DFT results

1. diamond-cubic Ge (Fd-3m), interstitial Mn, at the measured lattice, charge +1, spin 2, about C3v symmetry, nucleus: Ge with 4 Ge at 2.43 to 2.53 Å and 1 Mn at 2.88 Å, 2.88 Å from the atom with the most spin, mean of 3 alike: DFT-HSE06 (remark: the isotropic part lacks core polarization) ⁷³Ge Fermi contact hyperfine interaction -1.38 MHz, b(⁷³Ge) (hyperfine tensor with A∥ = a + 2b) 0.32 MHz